Compound  Symmetry  Case  Theory  Remark  Result
diamond cubic Si  Fd-3m  In on Si's site next to interstitial Ni, charge -1, atom: Si with 3 Si at 2.32 to 2.33 Å and 1 In at 2.53 Å, 2.5 Å from the defect  HSE06 ΔSCF on r2SCAN geometries  such values missed their lab check; one k-point can split like atoms by about 0.3 eV; the frozen core may make Si's shifts 10 to 20% too large  change in silicon 2p binding energy from its perfect-crystal value -0.86 eV
tetragonal NbAl3 (niobium trialuminide)  #139  vacancy-mediated migration of potassium, occupying the Al lattice site, associated with a missing Al atom  optB86b-vdW on r2SCAN geometries  the same calculation in r2SCAN missed its lab check; an upper bound  extrinsic diffusion activation energy (fixed vacancy concentration) 1.44 eV
amorphous mixed oxide of indium, gallium and zinc in the atomic proportions 1:1:4  -  Ga atom (bonded to 4 O; 3.97 Å from the defect) (the higher in coupling of 2 such) at an O vacancy with one H 4.2 Å away (charge -1; as H on metal; the missing O was bonded to 4 Zn; the metals nearest to the vacant site are Zn at 1.5 Å, Zn at 1.7 Å, In at 2.1 Å, Zn at 2.7 Å and Zn at 3.3 Å)  HSE06 on r2SCAN geometries  such values missed their lab check; a learned potential made the glass; it may ionize in a larger cell; metals trap two of the electrons, and in HSE06 such forms are almost never as stable as charge +1  nuclear quadrupole coupling constant C_Q of ⁷¹Ga 15.9 MHz
a-GaZnO (Ga:Zn = 1:1)  -  Ga atom (bonded to 4 O; 3.04 Å from the defect) at interstitial H (charge -1; as a hydroxyl; nearest metals Ga at 2.3 Å, Zn at 2.4 Å, Zn at 2.6 Å, Zn at 2.7 Å and Zn at 2.9 Å)  HSE06 on r2SCAN geometries  such values missed their lab check; a learned potential made the glass; metals trap two of the electrons  nuclear quadrupole coupling constant C_Q of ⁷¹Ga 20.6 MHz
a-SiC:H (42 at.% H, Si40C44H60)  -  reaction Si-Si + H2S → Si-SH + H-Si of one molecule with one Si-Si bond, at one 2.39 Å bond picked for a low product, with the attacked Si bonded to 2 C and 2 Si, and the leaving Si to 1 H, 2 C and 1 Si at angles of 98°, 116° and 116° to the bond  transition-state theory on r2SCAN+rVV10  not checked against measurements; the glass is a bond-switching model; other bonds change too; may be several orders of magnitude too high; no tunnelling or back reaction  decadic logarithm of the rate coefficient in s⁻¹ for a molecule in the site neighbouring the bond at 25 °C -12.7; common logarithm of the rate per bond in s⁻¹ at sorption equilibrium with 1 bar of gas at 25 °C -27.1
O vacancy in the near-interface region of SiO2 on polar-face Al0.25Ga0.75N  -  a-SiO2, 4.4 Å from interface 1 on metal-polar Al0.25Ga0.75N(0001), site with 2 Si neighbours  HSE06  one site in one model; includes a wider rearrangement of the stack; not converged with the cell's size; this method missed its lab check  trap energy E_T − E_V for the +2/+1 transition, with respect to the Al0.25Ga0.75N valence band 2.47 eV; CTL (+2/+1) depth below the Al0.25Ga0.75N CBM 1.25 eV; E(+2/+1) − E_V, with E_V of amorphous SiO2 3.48 eV; CTL (+2/+1) depth below the a-SiO2 CBM 3.99 eV; trap energy E_T − E_V for the +1/0 transition, with respect to the Al0.25Ga0.75N valence band 3.15 eV; CTL (+1/0) depth below the Al0.25Ga0.75N CBM 0.57 eV
N-doped ZnTe (F-43m, 6.25% of Te sites substituted, 1.1×10²¹ cm⁻³)  -  neutral dopants in a periodic supercell, lattice constants fixed at the undoped r2SCAN+rVV10 values, without SOC  TASK on r2SCAN geometries  not checked against measurements  energy of the L-point electron valley measured from the conduction-band edge, without doping 0.263 eV
bare bixbyite Y2O3(111)  -  reaction YCl3(TMEDA)* + 3 H* (on O) → Y vacancy holding 3 H + YCl3(TMEDA)(g) (TMEDA = tetramethylethylenediamine) at a top Y atom (originally bonded to 5 O), 1.94 nm² cell  rev-vdW-DF2//r2SCAN+rVV10  not checked against measurements; a state may be metastable  etch product desorption energy 5.44 eV
hydroxylated α-cristobalite SiO2(101) (single silanols, 4.9 OH/nm²)  -  band of the O-H stretch of hydrogen-bonded OH bonded to Si (one mode per cell) at the reacting site before the step Zn-O-H* + Hf(NMe2)4 → Zn-O-Hf(NMe2)3* + HNMe2 (earlier: ZnMe2 binds at O-H and loses Me as CH4, then H2O replaces the grafted group's Me with OH, releasing CH4), simulation cell of 1.6 nm²  r2SCAN+rVV10  such values missed their lab check in r2SCAN+rVV10; rough for a hydrogen-bonded group  anharmonic frequency (Morse estimate) 2655 1/cm
tetragonal Pt2Si (diplatinum silicide)  #139  tensile loading in the [001] direction, uniaxial stress state  PBEsol  past the first instability in r2SCAN  true stress in tension at 17.5% strain 23.4 GPa; true stress in tension at 20% strain 25.8 GPa; true stress in tension at 22.5% strain 28.0 GPa; true stress in tension at 25% strain 30.0 GPa; true stress in tension at 27.5% strain 31.5 GPa; true stress in tension at 30% strain 32.5 GPa
cubic Ir (iridium)  #225  decohesion at a (111) layer of yttrium atoms substituting for iridium, 3.91 Y atoms/nm² (1 per 4 primitive surface cells), charge-neutral supercell, cleaved between atomic layers 2.22 Å apart  r2SCAN  -  rigid decohesion energy at an opening of 0.25 Å 0.465 J m⁻²; rigid decohesion energy at an opening of 0.45 Å 1.158 J m⁻²; rigid decohesion energy at an opening of 0.65 Å 1.873 J m⁻²; rigid decohesion energy at an opening of 0.9 Å 2.654 J m⁻²; rigid decohesion energy at an opening of 1.4 Å 3.705 J m⁻²; rigid decohesion energy at an opening of 2.2 Å 4.414 J m⁻²
amorphous mixed oxide of indium, gallium and zinc in the atomic proportions 5:1:3  -  nearest metal to an H on metal at an O vacancy holding one H (charge +1)  LAK ΔSCF on r2SCAN geometries  not checked against measurements; a learned potential made the glass; without the cell's charged background, about 0.2 eV higher per unit of positive charge; some sites aren't minima in HSE06; some sites include a lasting rearrangement of the glass  In 3d XPS binding-energy shift from the element's average in the defect-free film (mean over 7 In-occupied sites) 0.26 eV; min. ΔBE(In 3d) (7 In sites, vs. mean In BE of the defect-free film) -0.04 eV; In 3d binding energy minus its mean over In atoms in the defect-free film, highest of 7 sites where the atom in question is In 0.82 eV; average In 3d binding energy of the 4 sites bonded to 5 O and 1 H minus the average for In in the defect-free film 0.19 eV
zinc-blende GaAs  F-43m  Ir on Ga's site, in its lowest form at each charge  HSE06  -  lowest eigenvalue of the elastic dipole tensor in charge state +1, with the Fermi level at the VBM (positive for lattice expansion) -3.2 eV; intermediate principal component of the defect elastic dipole in charge state +1, Fermi energy at the valence-band maximum, positive for a defect that expands the host -2.8 eV; P_max(q = +1, E_F = E_VBM), largest eigenvalue of the elastic dipole tensor (positive = expansion) 3.2 eV
outward diffusion of O at the Co/Si-terminated CoSi(100) surface  -  the most weakly bound atom of an adsorbed layer of 5.1 O atoms/nm² (4 per cell), with the others left on the surface, from its most stable site up to 2.15 Å deep to that on the surface  r2SCAN+rVV10 + harmonic transition-state theory on rescaled rev-vdW-DF2 geometries and vibrations  not checked against measurements; the slab may have a lower magnetic state; rough, as the saddle is mainly a motion of other atoms; the saddle leads to a state with another adatom moved  decadic logarithm of the 200 °C rate coefficient in s⁻¹ 10.8; decadic logarithm of the 300 °C rate coefficient in s⁻¹ 11.2; decadic logarithm of the 400 °C rate coefficient in s⁻¹ 11.5
wurtzite AlN  P63mc  Zr on Al's site next to interstitial N, charge +1, C1 but nearly Cs symmetry, atom: the defect's N, with 1 N, 2 Al and 1 Zr as neighbours  r2SCAN  the structure changed as it relaxed  largest eigenvalue of the on-site force-constant matrix (all other atoms held fixed) 50.2 eV/Å²; on-site force constant along the intermediate principal axis (all other atoms fixed) 16.3 eV/Å²; lowest eigenvalue of the single-atom Hessian (all other atoms frozen) 10.3 eV/Å²
low-density non-crystalline InGaZnO4 (mass density 5.24 g/cm³)  -  Zn atom (bonded to 3 O; to 4 O without the defect; 2.53 Å from the defect) at an O vacancy with one H 2.8 Å away (charge -1; as H on metal; the missing O was bonded to 2 Ga and 2 Zn; the metals nearest to the vacant site are Ga at 1.5 Å, Ga at 1.6 Å, Zn at 2.5 Å, Zn at 2.8 Å and Ga at 3.6 Å)  r2SCAN  not checked against measurements; a learned potential made the glass; metals trap two of the electrons, and in HSE06 such forms are almost never as stable as charge +1; without the cell's charged background, about 0.2 eV higher per unit of positive charge; with the core hole its sign may differ  initial-state zinc 1s core-electron binding energy minus its mean value in the film without defects 0.81 eV; initial-state ΔBE(Zn 1s) vs. the same atom without the defect 0.13 eV